Computed values

ordered Sc0.5Al0.5N (P-4m2) by TASK => calculated band gap 3.13 eV
BaInP (P3m1) by RPA@r²SCAN => E_f -0.78 eV atom⁻¹